Computed values

r2SCAN+U shifted to the HSE06 gap predicts that NaSr2CeF8 in I-4m2 has an onset of direct absorption at 1 per μm of 6.39 eV, a calculated onset above band gap of 1.62 eV, an onset of direct absorption at 10 per μm of 10.28 eV, a direct absorption at 589 nm of 0.00 per μm and an efficiency of an ideal solar cell 0.5 μm thick by direct absorption of 0.0 %.
r2SCAN+U shifted to the HSE06 gap gives MgVO3 in P-1, triclinic an onset of direct absorption at 1 per μm of 3.04 eV, a calculated onset above band gap of 0.04 eV, an onset of direct absorption at 10 per μm of 3.26 eV, a direct absorption at 589 nm of 0.00 per μm and an efficiency of an ideal solar cell 0.5 μm thick by direct absorption of 3.9 %.